Computed values

orthorhombic Sc$_{2}$CoAs (space group No. 38) (biaxially strained by -2.4% in the (010) plane) was studied in GGA-PBEsol, where its density of states within about 0.2 eV of the Fermi energy equals 0.792 states/eV per atom, its mean Fermi velocity ⟨v$_{F}$⟩ equals 2.338 10⁵ m/s, its E$_{strained}$ − E$_{unstrained}$ equals 11.22 meV atom⁻¹ and its average in-plane normal stress (+ tensile, − compressive) equals -4.376 GPa. Within HSE, δ-AuSn (space group P63/mmc) is found to have a Debye temperature (elastic) of 164.4 K. Within r2SCAN+D3(BJ), monoclinic C$_{10}$H$_{4}$N$_{4}$S$_{4}$ (space group No. 14) (remark: doubtful) is found to have an orientationally averaged effective hole mass (harmonic average) of 1.142 m_e. Within r²SCAN, tetragonal LaCoNb$_{2}$O$_{7}$Br (space group No. 123) (biaxially strained by +0.75% in the (001) plane) is found to have a magnetic moment of 0.25 Bohr magnetons per atom. Within GGA-PBEsol, tetragonal Al$_{4}$GeSb$_{2}$Se (space group No. 121) is found to have a compression modulus of 56 GPa. tetragonal WCr$_{2}$PtN (space group No. 123) was studied in TM, where its density of states within about 0.4 eV of the Fermi energy equals 0.781 states/eV per atom and its maximum local spin moment equals 1.773 Bohr magnetons. tetragonal AuCuBi$_{2}$O$_{2}$Se$_{2}$ (space group No. 115) was studied in HSE, where its computed lowest direct bandgap equals 1.192 eV. Within r2SCAN+D3(BJ), orthorhombic C$_{2}$H$_{6}$Cl$_{5}$SeTa (space group No. 36) (biaxially strained by +1% in the (001) plane) is found to have an orientationally averaged effective hole mass (harmonic average) of 4.434 m_e, an E$_{strained}$ − E$_{unstrained}$ of 0.215 meV atom⁻¹ and an average in-plane normal stress (+ tensile, − compressive) of 0.176 GPa. trigonal SrAg$_{2}$SeTe (space group No. 156) (biaxially strained by +3% in the (10$\bar{1}$0) plane) was studied in HSE, where its c-axis length equals 7.712 angstrom, its mass density equals 5.998 g/cm³, its average nearest-neighbour interatomic distance equals 2.885 angstrom, its minimum distance from Te to its nearest neighbors equals 2.873 angstrom, its distance from Te to its farthest first-shell neighbor equals 2.886 angstrom and its relative change in the (10$\bar{1}$0) interplanar spacing equals -2.496 %. tetragonal vanadium arsenide (space group No. 109) was studied in r²SCAN, where its reflectance at 589 nm equals 48.28 %, its real refractive index (589 nm) equals 3.569, its real refractive index (193 nm) equals 1.658 and its imaginary part of the refractive index at 193 nm equals 2.941. Within revTPSS, monoclinic Cu$_{3}$AsCl$_{3}$ (space group No. 6) (remark: doubtful: it includes the strain energy of another functional's geometry) is found to have a heat of formation of -0.22 eV/atom. Within GGA-PBEsol, rhombohedral rubidium oxide (space group No. 166) is found to have a lattice parameter a of 4.171 angstrom, a c-axis length of 37.72 angstrom, a mass density of 3.278 g/cm³ and an average nearest-neighbour interatomic distance of 2.727 angstrom. When Rb2O (cubic, Fm-3m) is measured, the density is 4 g/cm³ (298 K). DyPo (space group R-3m) was studied in GGA-PBEsol, where its density of states within about 0.4 eV of the Fermi energy equals 2.539 states/eV per atom and its maximum local spin moment equals 4.439 Bohr magnetons. Within r²SCAN, tetragonal vanadyl phosphate (space group No. 129) (starting from the P4/nmm structure) (remark: doubtful: two programs disagree under PBEsol) is found to have a c-axis length of 4.229 angstrom. Within BLYP, rhombohedral AuRhO$_{2}$ (space group No. 166) is found to have a lowest zone-centre optic mode frequency (negative when imaginary) of 96.41 cm-1. Within LDA (VWN), VGe2 (space group P6222) is found to have a density of states within about 0.2 eV of the Fermi energy of 0.639 states/eV per atom. rhombohedral Al$_{2}$Mo$_{5}$ (space group No. 166) was studied in r²SCAN, where its density of states within about 0.2 eV of the Fermi energy equals 0.832 states/eV per atom. tetragonal CrNb$_{2}$CN$_{2}$ (space group No. 139) was studied in GGA-PBEsol (remark: without LO-TO splitting), where its highest phonon wavenumber at q = 0 (without LO–TO splitting) equals 818 cm-1. monoclinic Cu$_{3}$AsS$_{3}$Se (space group No. 8) (biaxially strained by -2.25% in the (010) plane) was studied in r²SCAN, where its distance from S to its farthest first-shell neighbor equals 2.297 angstrom and its relative change in the (010) interplanar spacing equals 2.026 %. Within HSE, cubic Ti$_{3}$Sn (space group No. 221) (shear strain of +1.12% between the [110] and [001] directions) is found to have a computed band gap of 0.00 eV. Within PET-OMat-S+D3(BJ) (machine-learned potential), rhombohedral Rb$_{3}$K$_{2}$LiAs$_{2}$ (space group No. 166) is found to have a V/N of 33.1 Å³ per atom. Within SCAN, trigonal Li$_{2}$Ta$_{2}$SeTe$_{3}$ (space group No. 156) (external pressure of 1 GPa) is found to have an electron band mass of 0.43 m_e. Within LDA, tetragonal Co$_{2}$WGe$_{2}$ (space group No. 139) is found to have a heat of formation of 0.16 eV/atom. tetragonal BaCuPO$_{4}$ (space group No. 82) was studied in HSE (remark: doubtful: it relaxed to a cell whose proportions differ from the given one's by over 8%), where its computed lowest direct bandgap equals 3.256 eV.